We ran harmonic transition-state theory on RPBE//rev-vdW-DF2 on CH2CHCH2(ads) → CH2CHCH(ads) + H(ads) on NiSi(010) (Ni/Si termination, b < a < c) and found that its log10 k_f(200 °C) in s⁻¹ is 5.5, its log10 k_f(300 °C) in s⁻¹ is 6.8, its log10 k_f(400 °C) in s⁻¹ is 7.7 and its lg(k_rev/s⁻¹) at 300 °C, site-normalised, unit coverages is 7.5.
We ran harmonic transition-state theory on RPBE//rev-vdW-DF2 on the step H2O* → OH* + H* on hfac-precovered Ru(0001) (1.3 hfac/nm²) (1.59 nm² cell, hfac: hexafluoroacetylacetonate) (remark: the barrier may be too high, as the path starts above the reactants' lowest state) and found that its log10 k_f(200 °C) in s⁻¹ is 1.5, its log10 k_f(300 °C) in s⁻¹ is 3.7, its log10 k_f(400 °C) in s⁻¹ is 5.2 and its lg(k_rev/s⁻¹) at 300 °C, site-normalised, unit coverages is 2.0.
When the reaction TiCpCl3* + SiCl3* → TiCpCl2* + SiCl4* on Si/Ti-terminated Ti5Si3(0001) is calculated with harmonic transition-state theory on r²SCAN+rVV10//rev-vdW-DF2 (remark: the same calculation in rev-vdW-DF2 missed its lab check on barriers; run without spin, with rev-vdW-DF2's change with spin added; the program warned about an electronic state; close to its periodic image, so may depend on the cell's size; only an estimate, as no saddle converged), the common logarithm of the rate constant of the forward reaction in s⁻¹ per site, at 200 °C and unit coverages is -8.1, the common logarithm of the rate constant of the forward reaction in s⁻¹ per site, at 300 °C and unit coverages is -4.3 and the common logarithm of the rate constant of the forward reaction in s⁻¹ per site, at 400 °C and unit coverages is -1.6.
We ran harmonic transition-state theory on rev-vdW-DF2 on the elementary step SiH2I2* → SiH2I* + I* on the Si termination of tetragonal MoSi2(112) at 14.5 nm⁻² F precoverage (lateral cell area: 1.24 nm²) (remark: this method missed its lab check on clean surfaces' barriers; the surface itself rearranges; an adsorbed state may be short-lived; the layer has a lower arrangement that the search missed; the layer rearranges into a higher form than its reference, and a lower one may exist; may include a further rebuilding of the surface; only an estimate, as no saddle converged) and found that its log10 k_f(200 °C) in s⁻¹ is -37.3, its log10 k_f(300 °C) in s⁻¹ is -28.7 and its log10 k_f(400 °C) in s⁻¹ is -22.7.
When the reaction AlH(iPr-amd)* → AlH* + iPr-amd* on Al/Cu-terminated θ-CuAl2(101) (iPr-amd: N,N'-diisopropylacetamidinate) is calculated with harmonic transition-state theory on rev-vdW-DF2 (remark: this method missed its lab check on barriers), the log10 k_f(200 °C) in s⁻¹ is 3.2, the log10 k_f(300 °C) in s⁻¹ is 4.7, the log10 k_f(400 °C) in s⁻¹ is 5.7 and the lg(k_rev/s⁻¹) at 300 °C, site-normalised, unit coverages is 8.0.
We ran harmonic transition-state theory on optB88-vdW//rev-vdW-DF2 on the reaction cyclo[CH(O)CH2CH2CHCHCH2CH2CH]* → cyclo[CCH(O)CH2CH2CHCHCH2CH2]* + H* on Ir(100) (remark: the same calculation in rev-vdW-DF2 missed its lab check on barriers; no saddle was found on the path) and found that its log10 k_f(200 °C) in s⁻¹ is 12.7, its log10 k_f(300 °C) in s⁻¹ is 12.8, its log10 k_f(400 °C) in s⁻¹ is 12.9 and its lg(k_rev/s⁻¹) at 300 °C, site-normalised, unit coverages is 4.1.
We ran harmonic transition-state theory on rev-vdW-DF2 on the reaction Hf(MeCp)(NH3)* → Hf(MeCp)* + NH3* on Hf/N-terminated HfN(100) (remark: this method missed its lab check on barriers) and found that its log10 k_f(200 °C) in s⁻¹ is 5.5, its log10 k_f(300 °C) in s⁻¹ is 7.0, its log10 k_f(400 °C) in s⁻¹ is 8.0 and its lg(k_rev/s⁻¹) at 300 °C, site-normalised, unit coverages is 4.6.
We ran harmonic transition-state theory on RPBE//rev-vdW-DF2 on the reaction AlHCl* → AlCl* + H* on Al-terminated Ni2Al3(10-11) and found that its log10 k_f(200 °C) in s⁻¹ is 9.3, its log10 k_f(300 °C) in s⁻¹ is 9.9, its log10 k_f(400 °C) in s⁻¹ is 10.4 and its lg(k_rev/s⁻¹) at 300 °C, site-normalised, unit coverages is 7.2.
When the reaction Sc(MeCp)3* + H* → Sc(MeCp)2* + MeCpH* on Al/Sc-terminated Al3Sc(111) precovered with 6.9 H per nm² (2.03 nm² cell, MeCpH: 1-methylcyclopentadiene) is calculated with harmonic transition-state theory on RPBE//rev-vdW-DF2 (remark: the surface itself rearranges; the layer rearranges into a higher form than its reference, and a lower one may exist; the search may have missed a lower arrangement of the layer; the path may rise further; the barrier may be too low, as DFT didn't follow the whole path; only an estimate, as no saddle converged; may be too fast, as any rise to the separated fragments isn't counted), the common logarithm of the rate constant of the forward reaction in s⁻¹ per site, at 200 °C and unit coverages is -2.4, the common logarithm of the rate constant of the forward reaction in s⁻¹ per site, at 300 °C and unit coverages is 0.4 and the common logarithm of the rate constant of the forward reaction in s⁻¹ per site, at 400 °C and unit coverages is 2.4.
When Rh(CH2CHCH2)(CO)2* → Rh(CO)2* + CH2CHCH2* on NH-precovered Rh(211) (7.5 NH/nm²) (lateral cell area: 1.07 nm²) is calculated with harmonic transition-state theory on RPBE//rev-vdW-DF2 (remark: the layer rearranges into a higher form than its reference, and a lower one may exist; may be too fast, as any rise to the separated fragments isn't counted), the log10 k_f(200 °C) in s⁻¹ is 10.0, the log10 k_f(300 °C) in s⁻¹ is 10.6, the log10 k_f(400 °C) in s⁻¹ is 11.0 and the log10 of the reactive sticking coefficient at 300 °C, neglecting site blocking by the layer is -9.5.
We ran harmonic transition-state theory on RPBE//rev-vdW-DF2 on the loss of one H atom from adsorbed HCHO to the Mo(110) surface, leaving HCO* and H*, at an iodine precoverage of 6.2 atoms per nm² (lateral cell area: 1.12 nm²) and found that its log10 k_f(200 °C) in s⁻¹ is 10.5, its log10 k_f(300 °C) in s⁻¹ is 10.9, its log10 k_f(400 °C) in s⁻¹ is 11.3 and its lg(k_rev/s⁻¹) at 300 °C, site-normalised, unit coverages is 5.3.
We ran harmonic transition-state theory on optB88-vdW//rev-vdW-DF2 on the reaction HI* + O* → OH* + I* on Sc/Si-terminated ScSi(010) (axes c < a < b) (remark: the same calculation in rev-vdW-DF2 missed its lab check on barriers) and found that its common logarithm of the rate constant of the forward reaction in s⁻¹ per site, at 200 °C and unit coverages is 12.5, its common logarithm of the rate constant of the forward reaction in s⁻¹ per site, at 300 °C and unit coverages is 12.4, its common logarithm of the rate constant of the forward reaction in s⁻¹ per site, at 400 °C and unit coverages is 12.4 and its lg(k_rev/s⁻¹) at 300 °C, site-normalised, unit coverages is -6.2.
When Al(CH3)ClF* dissociation to Al(CH3)Cl* + F* on the (110) face of Al-terminated D0₂₃ (ZrAl3-type) ZrAl3 is calculated with harmonic transition-state theory on RPBE//rev-vdW-DF2, the log10 k_f(200 °C) in s⁻¹ is 8.7, the log10 k_f(300 °C) in s⁻¹ is 9.5, the log10 k_f(400 °C) in s⁻¹ is 10.0, the lg(k_rev/s⁻¹) at 300 °C, site-normalised, unit coverages is 11.1 and the log10 of the reaction probability per gas-surface collision at 300 °C is 0.0.
We ran harmonic transition-state theory on r²SCAN+rVV10//rev-vdW-DF2 on the reaction Ti(CH3)Cp2* → Ti(CH3)(Cp)* + (Cp)* on Si/Ti-terminated C54-TiSi2(131) (axes a < b < c) (remark: the same calculation in rev-vdW-DF2 missed its lab check on barriers; an adsorbate's ring lies on the surface, and has nearly left its metal) and found that its log10 k_f(200 °C) in s⁻¹ is 11.5, its log10 k_f(300 °C) in s⁻¹ is 11.7 and its log10 k_f(400 °C) in s⁻¹ is 11.9.
When the reaction AlCl3* → AlCl2* + Cl* on Al/Co-terminated CoAl(110) precovered with 17.6 Co per nm² (0.91 nm² cell) is calculated with harmonic transition-state theory on r²SCAN+rVV10//rev-vdW-DF2 (remark: the same calculation in rev-vdW-DF2 missed its lab check on clean surfaces' barriers; the energy of spin polarization is rev-vdW-DF2's; an adsorbed state may be short-lived; it may split as it lands; no saddle was found on the path; the slab's lower magnetic state isn't used; may be too fast, as any rise to the separated fragments isn't counted; further bonds break past the saddle), the log10 k_f(200 °C) in s⁻¹ is 11.3, the log10 k_f(300 °C) in s⁻¹ is 11.7 and the log10 k_f(400 °C) in s⁻¹ is 12.0.
We ran harmonic transition-state theory on r²SCAN+rVV10//rev-vdW-DF2 on the reaction CH2CH* → CH2* + CH* on Co/Si-terminated CoSi2(110) (remark: the same calculation in rev-vdW-DF2 missed its lab check on barriers) and found that its log10 k_f(200 °C) in s⁻¹ is 1.0, its log10 k_f(300 °C) in s⁻¹ is 3.0, its log10 k_f(400 °C) in s⁻¹ is 4.5 and its lg(k_rev/s⁻¹) at 300 °C, site-normalised, unit coverages is 0.2.
When the reaction Ru(acac)3* → Ru(acac)2* + acac* on Al/Ru-terminated RuAl(110) (acac: acetylacetonate) is calculated with harmonic transition-state theory on r²SCAN+rVV10//rev-vdW-DF2 (remark: the same calculation in rev-vdW-DF2 missed its lab check on barriers; the slab's lower magnetic state isn't used), the log10 k_f(200 °C) in s⁻¹ is 8.3, the log10 k_f(300 °C) in s⁻¹ is 9.1, the log10 k_f(400 °C) in s⁻¹ is 9.6, the lg(k_rev/s⁻¹) at 300 °C, site-normalised, unit coverages is 0.1 and the log10 of the reaction probability per gas-surface collision at 300 °C is 0.0.
We ran harmonic transition-state theory on RPBE//rev-vdW-DF2 on the reaction Si3H8* → SiH3SiH2SiH2* + H* on Si-terminated tetragonal WSi2(112) precovered with 4.0 N(CH3)2 per nm² (1.24 nm² cell) (remark: the reactant is unbound in this method, so this means little) and found that its log10 k_f(200 °C) in s⁻¹ is -2.9, its log10 k_f(300 °C) in s⁻¹ is -0.4 and its log10 k_f(400 °C) in s⁻¹ is 1.4.
When the reaction Ni(acac)2* → Ni(acac)* + acac* on Al/Ni-terminated NiAl(110) precovered with 3.0 C2H5 per nm² (1.64 nm² cell, acac: acetylacetonate) is calculated with harmonic transition-state theory on rev-vdW-DF2 (remark: this method missed its lab check on clean surfaces' barriers; the path may rise further; only an estimate, as no saddle converged; may be too fast, as any rise to the separated fragments isn't counted), the log10 k_f(200 °C) in s⁻¹ is 8.2, the log10 k_f(300 °C) in s⁻¹ is 8.8, the log10 k_f(400 °C) in s⁻¹ is 9.2 and the log10 of the reactive sticking coefficient at 300 °C, neglecting site blocking by the layer is 0.0.
When the reaction Co(tmeda)Cl2* → Co(CH3N(CH2)CH2CH2N(CH3)CH3)Cl2* + H* on Co/Si-terminated CoSi(100) precovered with 14.1 Si per nm² (1.56 nm² cell, tmeda: tetramethylethylenediamine) is calculated with harmonic transition-state theory on RPBE//rev-vdW-DF2 (remark: the surface itself rearranges; an adsorbed state may be short-lived; may be too fast, as any rise to the separated fragments isn't counted), the log10 k_f(200 °C) in s⁻¹ is 1.8, the log10 k_f(300 °C) in s⁻¹ is 4.0 and the log10 k_f(400 °C) in s⁻¹ is 5.5.
We ran harmonic transition-state theory on r²SCAN+rVV10//rev-vdW-DF2 on the reaction Cu(cyclo[CCHCHCHCH])(P(CH3)3)* → Cu(P(CH3)3)* + cyclo[CCHCHCHCH]* on Al/Cu-terminated η2-CuAl(001) (axes b < c < a) (remark: the same calculation in rev-vdW-DF2 missed its lab check on barriers) and found that its log10 k_f(200 °C) in s⁻¹ is 5.5, its log10 k_f(300 °C) in s⁻¹ is 6.8, its log10 k_f(400 °C) in s⁻¹ is 7.8 and its lg(k_rev/s⁻¹) at 300 °C, site-normalised, unit coverages is 6.0.
We ran harmonic transition-state theory on optB88-vdW//rev-vdW-DF2 on the reaction SiH2Cl2* → SiH2Cl* + Cl* on Si-terminated PtSi(011) (axes b < a < c) precovered with 17.7 Pt per nm² (1.58 nm² cell) (remark: the same calculation in rev-vdW-DF2 missed its lab check on clean surfaces' barriers; an adsorbed state may be short-lived; it may split as it lands; the path may rise further; only an estimate, as no saddle converged; further bonds break past the saddle) and found that its log10 k_f(200 °C) in s⁻¹ is 11.4, its log10 k_f(300 °C) in s⁻¹ is 11.6 and its log10 k_f(400 °C) in s⁻¹ is 11.7.
We ran harmonic transition-state theory on r²SCAN+rVV10//rev-vdW-DF2 on cyclo[C(CH)CHCHCHCH](ads) → cyclo[C(C)CHCHCHCH](ads) + H(ads) on Si-terminated HfSi(210) (axis convention b < c < a) (remark: the same calculation in rev-vdW-DF2 missed its lab check on barriers) and found that its log10 k_f(200 °C) in s⁻¹ is 5.0, its log10 k_f(300 °C) in s⁻¹ is 6.4, its log10 k_f(400 °C) in s⁻¹ is 7.4 and its lg(k_rev/s⁻¹) at 300 °C, site-normalised, unit coverages is 7.9.
We ran harmonic transition-state theory on optB88-vdW//rev-vdW-DF2 on the decomposition of surface-bound CH2CCH2 to surface-bound CH2CCH and hydrogen adatom on Pt(111) (remark: the same calculation in rev-vdW-DF2 missed its lab check on barriers) and found that its log10 k_f(200 °C) in s⁻¹ is 5.0, its log10 k_f(300 °C) in s⁻¹ is 6.4, its log10 k_f(400 °C) in s⁻¹ is 7.4, its lg(k_rev/s⁻¹) at 300 °C, site-normalised, unit coverages is 6.3 and its log10 of the reaction probability per gas-surface collision at 300 °C is 0.0.